r2SCAN gives a Zn atom (neighbours O at 1.95, 1.97, 2.06 and 2.12 Å; nearest metal Ga at 2.84 Å; 3.94 Å from the defect) at an O vacancy (charge +2; the missing O was bonded to 3 Ga; nearest metals Ga at 2.5 Å, Ga at 3.3 Å, Zn at 3.3 Å, Zn at 3.4 Å and Ga at 3.5 Å) in amorphous GaZnO_x (Ga/Zn = 2/1) (remark: not checked against measurements; a learned potential made the glass; includes a lasting rearrangement of the glass; without the cell's charged background, about 0.2 eV higher per unit of positive charge; with the core hole its sign may differ) an initial-state Zn 1s binding-energy shift (relative to its element's mean in the defect-free film) of 0.68 eV and an initial-state Zn 1s binding-energy shift (relative to the same atom without the defect) of 0.50 eV.
rev-vdW-DF2 gives a bilayer of PtSSe (S-Pt-Se from the bottom) on PtSe2 in AbC AcB stacking (sites lettered from the bottom, anions in capitals, strained to a common lattice) (remark: not checked against measurements) a valence band maximum relative to the vacuum above of -4.950 eV and a conduction band minimum relative to the vacuum above of -4.455 eV.
DD-RSH-CAM gives F on O's site in PbZrO3 [Pbam] (on the 4g site with 2 Zr + 1 Pb neighbours at a mean 2.21 Å) (remark: this charge state isn't settled) a distance from the F atom to its nearest neighbour, Zr (charge +1) of 2.18 Å, a displacement of the F atom from the lattice site (charge +1) of 0.24 Å, a distance from the F atom to its nearest neighbour, Zr (charge -3) of 2.25 Å and a displacement of the F atom from the lattice site (charge -3) of 1.08 Å.
r2SCAN predicts that an In atom (bonded to 5 O; 3.99 Å from the defect) at interstitial H (charge -1; as H on metal; nearest metals In at 2.0 Å, In at 2.0 Å, Zn at 2.6 Å, Zn at 3.0 Å and Ga at 3.2 Å) in amorphous In-Ga-Zn oxide (In:Ga:Zn = 5:1:3) (remark: not checked against measurements; a learned potential made the glass; usually not the lowest form at this charge; without the cell's charged background, about 0.2 eV higher per unit of positive charge; with the core hole its sign may differ) has an initial-state In 1s binding-energy shift (relative to its element's mean in the defect-free film) of -0.05 eV and an initial-state In 1s binding-energy shift (relative to the same atom without the defect) of -0.03 eV.
r²SCAN molecular dynamics predicts that the recoil ejection of GeF from the surface of surface formed when 4.7 F atoms per nm² are added to clean Ge(100) with p(2×2) dimer buckling (individual trajectory after a 6.046 eV surface-normal kick toward the vacuum on GeF as a whole, linked to the slab by 3 Ge–Ge bonds, its Ge located 1.64 Å below the uppermost atom, 1.28 nm² cell at 0 K) has a force pulling the GeF back (at 15.45 fs) of 2.71 eV/Å, a force pulling the GeF back (at 32.18 fs) of 3.28 eV/Å, a force pulling the GeF back (at 51.3 fs) of 1.65 eV/Å, a force pulling the GeF back (at 74.18 fs) of 0.90 eV/Å, a force pulling the GeF back (at 100.33 fs) of 0.92 eV/Å and a force pulling the GeF back (at 129.75 fs) of 0.82 eV/Å.
harmonic transition-state theory on optB88-vdW//rev-vdW-DF2 gives the reaction Ni(dmap)2* → Ni(CH3N(CH3)CH2C(CH3)O)(dmap)* + H* on Al-terminated Ni2Al3(10-11) (dmap: 1-dimethylamino-2-propoxide) (remark: the same calculation in rev-vdW-DF2 missed its lab check on barriers; a bond is so stretched that an adsorbate may be little more than its pieces) a log10 of the backward rate constant in s⁻¹ (300 °C, per site at unit coverages) of 2.7.
HSE06 ΔSCF gives an O atom (bonded to 2 Si at 1.61 Å with an angle of 139°; 5.4 Å into the amorphous SiO2 from the interface) in a stack of SiO2 on 3C-SiC(001) (remark: atoms' shifts narrowly missed their lab check; one small model of the interface) a core-level O 1s binding-energy shift (relative to the mean line inside the amorphous SiO2) of -0.16 eV.
r²SCAN+rVV10 predicts that the band of the symmetric C-H stretch of CH3 bonded to N (2 modes per cell) at the reacting site after the step O-HfCl3* + Me2NNH2 → O-HfCl2(NHNMe2)* + HCl (earlier: HfCl4 binds at O-H and loses Cl as HCl) on OH-terminated α-cristobalite SiO₂(101) with 4.9 single Si-OH groups per nm² (lateral cell size 1.6 nm²) (remark: not checked against measurements; the product may have lower forms) has an infrared intensity (per cell, field normal to the surface) of 33 km/mol.
r2SCAN predicts that a Zn atom (neighbours O at 1.96, 2.02 and 2.03 Å; H at 1.61 Å; nearest metal Zn at 2.65 Å; 1.61 Å from the defect) at an O vacancy with one H 2.1 Å away (charge -1; as H on metal; the missing O was bonded to 2 In, 1 Ga and 1 Zn; the metals nearest to the vacant site are In at 1.3 Å, In at 2.1 Å, Ga at 2.3 Å, Zn at 2.7 Å and Ga at 3.4 Å) in InGaZnO₄ (amorphous, quench rate = 3 K/ps) (remark: not checked against measurements; a learned potential made the glass; metals trap two of the electrons, and in HSE06 such forms are almost never as stable as charge +1; without the cell's charged background, about 0.2 eV higher per unit of positive charge; with the core hole its sign may differ) has an initial-state Zn 1s binding-energy shift (relative to its element's mean in the defect-free film) of 0.63 eV and an initial-state Zn 1s binding-energy shift (relative to the same atom without the defect) of 0.53 eV.
PBEsol on HSE06 geometries predicts that the Gaᵢ-Cd_{Ga} complex in wurtzite GaN (charge +1, spin 1/2, about Cs symmetry, nucleus: Cd with 3 N at 2.05 to 2.21 Å and 1 Ga at 2.43 Å, part of the defect, 2.43 Å from the atom with the most spin) (remark: this charge is never the stable one; the isotropic part lacks core polarization) has an isotropic ¹¹¹Cd hyperfine coupling a of -28.4 MHz and an axial ¹¹¹Cd hyperfine coupling b (A∥ = a + 2b) of -10.3 MHz.
harmonic transition-state theory on RPBE//rev-vdW-DF2 gives the reaction Ru(PhEt)(chd)* → Ru(PhEt)* + chd* on Ru(0001) precovered with 0.6 PhEt per nm² (1.59 nm² cell, PhEt: ethylbenzene, chd: 1,3-cyclohexadiene) (remark: the barrier may be too high, as the path starts above the reactants' lowest state; may be too fast, as any rise to the separated fragments isn't counted; further bonds break past the saddle; the reactant is unbound in this method, so this means little) a log10 of the forward rate constant in s⁻¹ (200 °C) of -27.9, a log10 of the forward rate constant in s⁻¹ (300 °C) of -20.4 and a log10 of the forward rate constant in s⁻¹ (400 °C) of -15.2.
LAK on r²SCAN geometries gives an O atom (bonded to 1 Ga and 3 Zn; 3.94 Å from the defect) at an O vacancy holding two H (charge +2; as one H on metal and a hydroxyl; the missing O was bonded to 1 Ga and 3 Zn; nearest metals Ga at 1.7 Å, Zn at 2.3 Å, Zn at 2.8 Å, Zn at 3.0 Å and Zn at 3.4 Å) in amorphous GaZnO_x (Ga/Zn = 1/2) (remark: such values missed their lab check; a learned potential made the glass) a quadrupole coupling C_Q of ¹⁷O of 2.55 MHz.
harmonic transition-state theory on rev-vdW-DF2 predicts that the reaction Ir(CH2CHCHCH2)(Cp)* → Ir(CH2CHCCH2)(Cp)* + H* on Ir(111) precovered with 7.4 O per nm² (simulation cell of 1.61 nm² in the surface plane) (remark: this method missed its lab check on clean surfaces' barriers; may be too fast, as any rise to the separated fragments isn't counted) has a log10 of the forward rate constant in s⁻¹ (200 °C) of 9.0, a log10 of the forward rate constant in s⁻¹ (300 °C) of 9.9 and a log10 of the forward rate constant in s⁻¹ (400 °C) of 10.5.
r²SCAN+rVV10 on rev-vdW-DF2 geometries gives an ordered monolayer of the silanetriol C6H8O3Si (O-H* + R-Si(OH)3 → O-Si(OH)2R* + H2O, R = phenyl) on hydroxylated monoclinic ZrO₂(1̄11) at a bridging-OH density of 4.5 nm⁻² (coverage 4.51 molecules nm⁻², 2 per surface cell) (remark: this kind of calculation missed its lab check; such changes were mostly too negative; the silanes aren't cross-linked; includes a rearrangement of the surface) a change in work function on coating (the step in the vacuum level, with no band bending) of -0.31 eV.
DD-PBE0 on HSE06 geometries gives Ga on Al's site next to Hf on Al's site in wurtzite AlN [P63mc] (charge 0, spin 1/2, about C1 symmetry, nucleus: Ga with 4 N at 1.93 to 1.95 Å, part of the defect, 3.14 Å from the atom with the most spin) a quadrupole coupling eQVzz/h of ⁶⁹Ga of 6.41 MHz and a net spin on the atom (in its Voronoi cell) of 0.009 electrons.
DD-PBE0 on HSE06 geometries predicts that the Liᵢ-Y_{Hf} complex in m-HfO₂ (charge -1, spin 1/2, about C1 symmetry, nucleus: Hf with 7 O at 2.04 to 2.26 Å, 3.64 Å from the atom with the most spin) (remark: hardly checked against measurements for such a metal; this charge is never the stable one; the orbital term is left out, and may be large; the isotropic part lacks core polarization) has an isotropic ¹⁷⁷Hf hyperfine coupling a of 12.8 MHz and an axial ¹⁷⁷Hf hyperfine coupling b (A∥ = a + 2b) of -0.39 MHz.
r²SCAN+rVV10 with HSE06 band edges predicts that interstitial H in Bi3SbTe6 [R-3m] (an ordered alloy) (remark: a lower state may be missing; spin-orbit coupling matters here, and is left out; this method missed its lab check) has a transition level above valence band (+1/-1) of 0.46 eV and a transition level below conduction band (+1/-1) of 0.24 eV.
transition-state theory with Eckart tunneling on PW6B95-D3(BJ)//ωB97X-D3(BJ) predicts that the gas-phase ligand-exchange reaction SnCl₄ + SiF₄ → SnCl₃F + SiClF₃ (remark: not checked against measurements) has a log10 of the rate constant in cm³ molecule⁻¹ s⁻¹ (100 °C, high-pressure limit) of -31.2, a log10 of the rate constant in cm³ molecule⁻¹ s⁻¹ (200 °C, high-pressure limit) of -27.6, a log10 of the rate constant in cm³ molecule⁻¹ s⁻¹ (300 °C, high-pressure limit) of -25.2 and a log10 of the rate constant in cm³ molecule⁻¹ s⁻¹ (400 °C, high-pressure limit) of -23.5.
HSE06 predicts that the O_{N}-Al_{Si} complex in sinoite (Si₂N₂O) (charge -1, spin 1/2, about C1 symmetry, nucleus: N with 3 Si at 1.72 to 1.74 Å, 1.74 Å from the atom with the most spin) (remark: this charge is never the stable one) has a principal ¹⁴N hyperfine value (smallest in size) of 21.9 MHz, a principal ¹⁴N hyperfine value (middle in size) of 22.1 MHz, a principal ¹⁴N hyperfine value (largest in size) of 31.8 MHz and a core-polarization part of the isotropic ¹⁴N hyperfine coupling of -2.64 MHz.
r²SCAN with half a core hole gives an O atom (neighbours In at 2.06 Å (which has 5 O), In at 2.09 Å (6 O), In at 2.15 Å (6 O)) in amorphous InZnO_x (In/Zn = 2/1) (defect-free, melt-quenched sample 7, broadened by 1 eV, energy scale aligned to the experimental peak of ZnO) (remark: such values missed their lab check; a learned potential made the glass) an onset of the O K-edge absorption (where the cross-section reaches 0.25 Mb) of 531.21 eV, a centroid of the O K-edge absorption (over 528 to 548 eV) of 538.37 eV, a peak energy of the O K-edge absorption (1st of 2 peaks) of 533.6 eV and a peak energy of the O K-edge absorption (2nd of 2 peaks) of 541.0 eV.
HSE06 on r²SCAN geometries gives CdTe (F-43m) with Cu replacing 6.25% of the Cd atoms (9.0×10²⁰ cm⁻³) (periodically repeated neutral impurity, at the pure host's r2SCAN+rVV10 lattice constants, SOC not included) (remark: this method missed its lab check) a calculated change in the band gap (undoped host with as many holes in jellium) of 0.003 eV, a rise of the absorption edge (undoped host with as many holes in jellium) of 0.398 eV, an optical effective mass (undoped host with as many holes in jellium) of 0.616 m_e and a unscreened plasma energy (undoped host with as many holes in jellium) of 1.42 eV.
RPBE on rescaled r²SCAN geometries gives a free-standing 1.78 nm thick (10-10) film of Ti [P63/mmc] (14 atomic layers, both faces Ti-terminated and cut 0.85 Å above the next layer) (remark: functionals differ widely on its moments) a largest atomic magnetic moment of 0.40 μB, a lowest atomic magnetic moment (negative if opposed to the largest) of -0.07 μB and a net sum of the atomic magnetic moments (per 14-atom cell) of 1.22 μB.
r²SCAN+rVV10 predicts that a surface Si atom (bonded to 3 Si, and to C of the adsorbate; 0.1 Å above the adsorbate-free surface's top heavy atom) beside reacted CO (inserted into a surface Si-Si bond) on bare Si(111) reconstructed 2×2 with adatoms and rest atoms (coverage 0.65 × 10¹⁴ cm⁻²) (remark: the real surface's full reconstruction is left out; other products may be lower) has a shortest bond length Si-Si of 2.40 Å, a longest bond length Si-Si of 2.48 Å and a bond length Si-C (to the adsorbate) of 2.05 Å.
r²SCAN ΔSCF predicts that an In atom (with a share of the trapped electrons; neighbours O at 2.09, 2.13, 2.15, 2.59 and 2.64 Å; nearest metal Ga at 2.57 Å; 3.07 Å from the defect) at an O vacancy holding one H (charge -1; as H on metal; the missing O was bonded to 1 In and 3 Ga; nearest metals Ga at 1.4 Å, Ga at 2.0 Å, Ga at 2.3 Å, In at 3.1 Å and Ga at 3.3 Å) in amorphous InGaO_x (In/Ga = 1/2) (remark: not checked against measurements; a learned potential made the glass; metals trap two of the electrons, and in HSE06 such forms are almost never as stable as charge +1; without the cell's charged background, about 0.2 eV higher per unit of positive charge) has a core-level In 3d binding-energy shift (relative to its element's mean in the defect-free film) of -0.39 eV.
r2SCAN gives an extra Nb atom in amorphous Ru50Zr50 (relaxed from the largest voids, mean over sites) (remark: not checked against measurements; a learned potential made the glass) a solution energy (against bulk Nb) of 0.61 eV.
r²SCAN+rVV10 gives K/Ta co-substituted Sr₄Ti₃O₁₀ (Ruddlesden-Popper phase, 1 K replacing Sr and 1 Ta replacing Ti in 2 f.u.) (stress-free C2 structure, lowest-energy arrangement identified) (remark: not checked against measurements) a share of O in the valence band edge of 0.98 and a share of Ti in the conduction band edge of 0.94.
r2SCAN predicts that an In dangling bond (backed by two P and one O) with Si in place of the In near the interface of Al2O3 on In-terminated InP(001) (0.3 Å into InP from its cation-terminated (001) underside, which forms interface 2 with Al₂O₃) (remark: one site in one model; a metastable level in HSE06; a nearby site is lower; a lower state of another sort isn't counted; the same calculation in HSE06 missed its lab check) has a transition level above valence band of InP (0/-1) of 0.95 eV.
PBEsol on r²SCAN geometries gives a Na_{Si} center in ZrSi₂ [Cmcm] (most stable of the symmetry-inequivalent sites, chemical-potential limits from the pure elements or the onset of spontaneous vacancies, other compounds neglected) (remark: not checked against measurements) a solution energy (Zr-rich, Na from bulk Na) of 0.95 eV and a solution energy (Si-rich, Na from bulk Na) of 2.09 eV.
r2SCAN predicts that a periodically ordered alloy containing 1 Au_W per 16 W lattice sites in W [Im3̄m] (charge-neutral W₁₅Au cell with Pm-3m symmetry, uniaxial tensile loading along [100], all other stress components relaxed to zero) has a volume change (at 15% tensile strain) of 3.6 %, a volume change (at 16.3% tensile strain) of 3.7 %, a volume change (at 17.5% tensile strain) of 3.8 %, a volume change (at 18.1% tensile strain) of 3.7 %, a volume change (at 18.8% tensile strain) of 3.5 % and a volume change (at 20% tensile strain) of 3.1 %.
rev-vdW-DF2//r²SCAN+rVV10 gives the etch reaction CuCl(s) + CH3CN(g) → CuCl(CH3CN)(g) of CuCl (bulk) [F-43m] (remark: only r2SCAN+rVV10 has a lab check's verdict) an overall reaction energy per atom removed of 0.23 eV.
r²SCAN with semicore states predicts that an In atom (bonded to 6 O at 2.12 to 2.49 Å) (the lower in coupling of 2 such) in a-InGaZnO (In:Ga:Zn = 3:2:1) (pristine structure from quench run 3) (remark: such values missed their lab check, which had only other elements; a learned potential made the glass) has a quadrupole coupling C_Q of ¹¹⁵In of -270 MHz.
r²SCAN ΔSCF on r²SCAN+rVV10 geometries gives a surface N atom (bonded to 5 Ta, and to Ga of the adsorbate; 0.5 Å below the adsorbate-free surface's top heavy atom) beside intact adsorbed GaMe3 on clean cubic TaN(100) in a distorted geometry (coverage 0.65 × 10¹⁴ cm⁻²) (remark: its lab check passed, but had no case like this; the thin slab distorts; the surface is metastable, as it has a lower form; the slab is probably too thin, so it may be 0.4 eV off) a core-level N 1s binding energy (from the Fermi level, calibrated to one measured line) of 397.70 eV, a core-level N 1s binding-energy shift (relative to the substrate's own line) of -0.72 eV, an initial-state part of the N 1s shift (relative to the substrate's own line) of -0.73 eV and a final-state (screening) part of the N 1s shift (relative to the substrate's own line) of 0.01 eV.